Formula  Space group  System  Functional  Remark  Result
In₃Ga₅P₂As₆  P1  Pb_Ga center (site 1 of 5), site fraction 1/10  LDA  -  calculated E_LUMO − E_HOMO 0.000 eV
8H-silicon carbide  -  Zn_Si center (site 4 of 4), doped with 12.5% zinc  PBEsol+D3  -  calculated E_LUMO − E_HOMO 0.000 eV
AgCuZnSnTe₄  I4̄  -  HISS  -  calculated E_LUMO − E_HOMO 0.866 eV
AlB2P3  P3m1  neutral Al vacancy (site 2 of 2), 36-atom cell  PBEsol  -  calculated E_LUMO − E_HOMO 0.000 eV
Sr4HgSn2  R-3m  Bi substituting for Sn, 1 in 8  r2SCAN+rVV10  -  calculated E_LUMO − E_HOMO 0.000 eV
Hg₃ZnTe₄  Amm2  Al_Hg center (site 1 of 2), site fraction 1/12  PBEsol  -  calculated E_LUMO − E_HOMO 0.000 eV
monoclinic indium vanadate  C2/m  Ge_O center (site 4 of 5), site fraction 1/16  r2SCAN  -  calculated E_LUMO − E_HOMO 0.810 eV
ZrVI6  P-31m  neutral I vacancy, 24-atom cell  rVV10  not the ground state  calculated E_LUMO − E_HOMO 0.297 eV
AgCuGa2Se2Te2  C2  Zn substituting for Ga (site 1 of 2), 10% Zn  PBEsol  -  calculated E_LUMO − E_HOMO 0.000 eV
BaSb  P6̄2m  Va_Sb⁰ center (site 2 of 2), supercell size: 36 atoms  SG4  -  calculated E_LUMO − E_HOMO 0.000 eV
Ag₃SbF₁₂  P1̄  Va_F⁰ center (site 1 of 6), supercell size: 32 atoms  HSE06  -  calculated E_LUMO − E_HOMO 1.566 eV; net spin magnetic moment per cell 1 μB; maximum local spin moment 0.624 μB
BiIn₂SbTe₆  Cm  Cuᵢ⁰ center, supercell size: 30 atoms  r2SCAN+rVV10+SOC  -  calculated E_LUMO − E_HOMO 0.000 eV
KCuTe  P6₃/mmc  Teᵢ⁰ center, supercell size: 24 atoms  HSE03  -  calculated E_LUMO − E_HOMO 0.705 eV
manganese thiochromite (MnCr₂S₄)  P1̄  Mnᵢ⁰ center, supercell size: 28 atoms  v2-sregTM  -  calculated E_LUMO − E_HOMO 0.000 eV
Ca2VN3  Cmc21  Mo substituting for V, 1 in 6  HISS  -  calculated E_LUMO − E_HOMO 1.854 eV; net spin magnetic moment per cell 1 μB; maximum local spin moment 0.464 μB
Al3B2P3As2  R3m  neutral As-on-Al antisite (next to 3 As and 1 P), 70-atom cell  HSE12s  -  calculated E_LUMO − E_HOMO 0.791 eV
V₂WMoTe₈  P3m1  Ta_Mo center, site fraction 1/4  HSE06  doubtful: the moment doesn't fit the electron count, so bands are partly filled on this k-mesh  calculated E_LUMO − E_HOMO 0.000 eV; net spin magnetic moment per cell 8.5 μB; maximum local spin moment 1.402 μB
SnSb₄Se₇  P3̄m1  -  r2SCAN+rVV10  -  calculated E_LUMO − E_HOMO 0.168 eV
GaAl₅N₄P₂  P3m1  Va_N⁰ center (site 1 of 4), supercell size: 36 atoms  r2SCAN0  -  calculated E_LUMO − E_HOMO 0.000 eV
Ga₅As₄Sb  I4̄m2  Cuᵢ⁰ center, supercell size: 30 atoms  LDA  -  calculated E_LUMO − E_HOMO 0.000 eV
In3Ga3As2Sb4  P3m1  neutral In interstitial, 36-atom cell  r2SCAN+D4  -  calculated E_LUMO − E_HOMO 0.000 eV
Re₂S₃Te  P1̄  I_S center (site 2 of 3), site fraction 1/18  DD-RSH-CAM  -  calculated E_LUMO − E_HOMO 0.761 eV; net spin magnetic moment per cell 1 μB; maximum local spin moment 0.583 μB
Pb₆SnTe₇  R3̄  Bi_Te center (next to 5 Pb and 1 Sn), site fraction 1/14  r2SCAN  -  calculated E_LUMO − E_HOMO 0.000 eV
pyrite-type PbO2  Pa-3  Rh substituting for Pb, 1 in 8  sX-LDA  doubtful: the moment doesn't fit the electron count, so bands are partly filled on this k-mesh  calculated E_LUMO − E_HOMO 0.000 eV; net spin magnetic moment per cell 1.25 μB; maximum local spin moment 1.014 μB